Computed values

Formula  Space group  Case  Functional  Result
Na₃InP₂  #72  -2% biaxial strain parallel to (001)  r2SCAN  longest distance from Na to its first shell of neighbours 3.597 Å; strain normal to the (001) plane 1.734 %
Na₂YBiTe₄  #10  +1% biaxial strain parallel to (100)  r2SCAN  longest distance from Na to its first shell of neighbours 3.311 Å; strain normal to the (100) plane -0.769 %
Na2Ga2O2SSe  Pm  -2% biaxial strain in the (001) plane  r2SCAN  longest distance from Na to its first shell of neighbours 2.365 Å; strain normal to the (001) plane 1.801 %
NaLi2Zr3Rh3Sn3  Imm2  at 12 GPa  HSE06  longest distance from Na to its first shell of neighbours 2.777 Å; change in volume -7.318 %
K2Na2TiTe4  C222  +1% biaxial strain in the (100) plane  HSE06  longest distance from Na to its first shell of neighbours 3.064 Å; strain normal to the (100) plane -0.431 %
Na₂Pd₃O₄  #71  +1% strain applied along the [001] axis  HSE06  longest distance from Na to its first shell of neighbours 2.353 Å; mean transverse strain -0.104 %
CsNa₂Bi  #59  -0.5% strain applied along the [010] axis  HSE06  longest distance from Na to its first shell of neighbours 3.286 Å
Na2BeGeSe3S  P1  -1.5% biaxial strain in the (001) plane  r2SCAN  longest distance from Na to its first shell of neighbours 2.939 Å; strain normal to the (001) plane 1.168 %
Na₂PbI₄  #65  -2.4% biaxial strain parallel to (001)  r2SCAN  longest distance from Na to its first shell of neighbours 3.229 Å; strain normal to the (001) plane 1.528 %
NaICl₂  #15  -1% biaxial strain parallel to (001)  HSE06  longest distance from Na to its first shell of neighbours 2.979 Å; strain normal to the (001) plane 0.750 %
NaIn2I3  Immm  -  r2SCAN  longest distance from Na to its first shell of neighbours 3.426 Å